Calculations on AgMgPuCl6 in P-31c with r²SCAN+U yield an occupied Cl 3p band centre relative to the VBM of -2.96 eV.

Calculations on Rb4K5As3 in C2/m with HSE06 yield a calculated minimum direct band gap of 0.15 eV, a calculated E_gap with SO coupling of 0.10 eV and a calculated min. direct gap (incl. SOC) of 0.10 eV.

With r²SCAN+U, we obtain for Na2NiAlF7 in Imma an average atomic basin volume of sodium from Bader analysis of 8.9 Å^3, an average atomic basin volume of nickel from Bader analysis of 8.5 Å^3, an average atomic basin volume of aluminum from Bader analysis of 3.0 Å^3 and an average atomic basin volume of fluorine from Bader analysis of 14.3 Å^3.

Calculations on Co3Sn2S2 in R-3m with r2SCAN yield a shear modulus of elasticity of 63.4 GPa, an elastic modulus of 160 GPa, a Poisson ratio (ν) of 0.26, a crystal density of 7.36 g cm⁻³, a bulk modulus (K) of 113 GPa and a Ranganathan–Ostoja-Starzewski anisotropy index of 0.23. When Co3Sn2S2 (R-3m) is measured, the density is 7.25 g/cm³ (rhombohedral, 298 K, calculated from X-ray cell).